## aqueous [Bi(NO$_3$)(OH)(H$_2$O)$_5$]⁺ ion, distorted pentagonal bipyramidal, singlet, ligand bound by 1 O; ligand, in any protonation state: nitrate
B3LYP-D4/C-PCM with no outer waters results
Bi–ligand bond length (O donor): 2.971 Å
Bi–OH bond length: 2.122 Å
shortest Bi–O(aqua) bond length: 2.471 Å
Bi–H2O bond length (max): 2.555 Å